First-principles data

[DFT (LDA)] Pd₂AuIn₂ (P3m1): energy of formation = -0.38 eV per atom
[WC] K₄NaAg₃O₄ (I4̄2m): volume = 16.8 Å³ per atom
[BLYP] ordered Ba₀.₅Sr₀.₅MgSi₀.₇₅Ge₀.₂₅ (I4mm): density of states within about 0.4 eV of the Fermi level = 0.128 states/eV per atom
[EAM (force field)] Zr₃CuPtNiAl₃ (P6̄): bulk modulus = 112 GPa
[LDA+SOC] ordered Hg₀.₂₅Mg₀.₇₅Te (Amm2) (remark: without LO-TO splitting): top optical phonon = 283 cm⁻¹
[DFT-HSE06] TaZr₂C₃ (P4/nmm) (remark: doubtful: it includes the strain energy of another functional's geometry): energy of formation = -0.93 eV per atom
[DFT-PBEsol] Al₂At₃ (I4₁/amd): lowest optical phonon at the zone centre (negative if imaginary) = -41.05 cm⁻¹
[DFT (LDA)] In₂Te (P3̄m1) (remark: doubtful): mean Fermi velocity = 8.773 10⁵ m/s